r2SCAN run on MnHfF₆ (manganese hafnium fluoride) (Fm3̄m), neutral Mn-on-Hf antisite (Mn_Hf), 32-atom cell finished: mean radial displacement of the defect's first coordination shell (positive outward) = -0.122 Å, maximum change in position of a host atom = 0.122 Å
BEEF-vdW run on Ni2AuCu (P4mm), (110) surface, 3.8 Å film (remark: doubtful) finished: net spin moment = 0.26 μ_B/atom
r2SCAN run on Nb2AlC MAX phase (P63/mmc), Sb substituting for Al, 1 in 8 (remark: doubtful) finished: substitutional energy = 0.67 eV
r2SCAN+rVV10 run on Ti₆Ni₇Al₁₆ intermetallic (Fm3̄m), Cd dopant on an Al site (Cd_Al) (12-fold site), 1 in 16 finished: DOS within ~0.4 eV of EF = 0.399 states/eV per atom
r2SCAN+SOC run on In₉SnBi₂ intermetallic (P4/mmm), neutral Sn-on-Bi antisite (Sn_Bi), 24-atom cell, from the pure elements (remark: doubtful: it includes the strain energy of another functional's geometry) finished: formation energy = -0.04 eV
HSE06 run on Ga₂Al₂B₃As₇ (I4̄m2), S dopant on an As site (S_As) (site 1 of 4), 14.3% S finished: theoretical ε(lowest unoccupied) − ε(highest occupied) = 0.000 eV
r2SCAN run on CaRhF₆ (calcium rhodium fluoride) (R3̄), Na dopant on a Ca site (Na_Ca), 1 in 4 finished: a = 5.220 Å, cell parameter along the c axis = 14.70 Å, mean distance between the dopant and its 6 nearest neighbours = 2.287 Å, atomic volume change ΔΩ/Ω0 = -0.579 %
MACE-MPA-0 (machine-learned potential) run on Hf₂PdAu₃ intermetallic (P4mm) finished: compression modulus = 171 GPa
PBEsol run on Pd₄Au₃In₂ intermetallic (C2/m), (001) surface plane, 8.3 Å film (remark: doubtful) finished: DOS within ~0.2 eV of EF = 0.359 states/eV per atom
r2SCAN+D3(BJ) run on Hf₃C₂Si (P6₃/mmc), Mo dopant on a Hf site (Mo_Hf) (3-fold site), 1 in 18 finished: substitutional energy = 1.58 eV
HSE12 run on Hf₃Zr₄VN₈ (hafnium zirconium vanadium nitride) (R3̄m), neutral vanadium-on-Zr antisite (site 2 of 2), 32-atom cell finished: net spin magnetization integrated over the cell = 6.639 μB, max. atomic spin moment ms = 2.262 μB
MACE-MPA-0 (machine-learned potential) run on WMo2VTe8 (P-6m2), Cr substituting for W, 1 in 4 (remark: doubtful: it includes the strain energy of another functional's geometry) finished: substitutional energy = 0.56 eV
r2SCAN run on Al2B4N5As (Cm), neutral N vacancy (site 1 of 5), 24-atom cell finished: mean radial displacement of the defect's first coordination shell (positive outward) = -0.039 Å, maximum change in position of a host atom = 0.355 Å
PBEsol+D3(BJ)+SOC run on Sr₂SeBr₂ (R3̄m), 2D slab, 2 layers finished: ionization energy = 6.56 eV
HSE06 run on TaNbMoMn intermetallic (P4mm), Fe dopant on a Mn site (Fe_Mn), 1 in 8 (remark: doubtful: it includes the strain energy of another functional's geometry) finished: substitutional energy = -0.49 eV
optPBE-vdW run on ordered Hg₀.₅Zn₀.₅Se₀.₅Te₀.₅(010) slab (Pmn2₁), 8.7 Å film finished: theoretical smallest valence-to-conduction band gap at the same k-point = 0.909 eV
r2SCAN run on BaRuCoO₅ (barium ruthenium cobalt oxide) (C2/c), neutral Ba monovacancy (V_Ba), 32-atom cell (remark: doubtful) finished: mean radial displacement of the defect's first coordination shell (positive outward) = 0.017 Å, maximum change in position of a host atom = 0.176 Å
HSE06 run on BaCrSeO₆ (C2), neutral Ne interstitial (Neᵢ), 27-atom cell finished: theoretical maximum bandgap in the neighbourhood of the Fermi energy = 2.588 eV, theoretical ε(lowest unoccupied) − ε(highest occupied) = 2.588 eV, net spin magnetization integrated over the cell = 6 μB, max. atomic spin moment ms = 2.028 μB
PBEsol+DMFT run on Nb₂MnSi₂ (niobium manganese silicide) (P4/mbm) (remark: not the ground state) finished: largest local d moment surviving at long times in the paramagnet = 2.741 μB, largest instantaneous d-electron local moment = 3.097 μB
r2SCAN run on Al₅N₂PAs₂ (Imm2) finished: a = 3.585 Å, b-axis length = 18.59 Å, cell parameter along the c axis = 4.930 Å, density ρ = 3.475 g cm⁻³, average nearest-neighbor distance ⟨dNN⟩ = 2.090 Å, average distance from As to its 4 nearest neighbors = 2.389 Å
rev-vdW-DF2 run on PtS2 (Pbca), sheet, 3 layers finished: cleavage energy = 0.39 J m⁻²
HISS+SOC run on SrLaCuSe3 (P21/m), (010) surface, 10.3 Å film finished: electron affinity (EA) = 3.52 eV
rMS-RPBEl run on Cd₃Y₃Au₂Ag intermetallic (P6̄2m) finished: DOS within ~0.4 eV of EF = 0.647 states/eV per atom
r2SCAN run on C40 TaSi₂ (P6₄22), La dopant on a Ta site (La_Ta), 1 in 18 finished: DOS within ~0.4 eV of EF = 0.278 states/eV per atom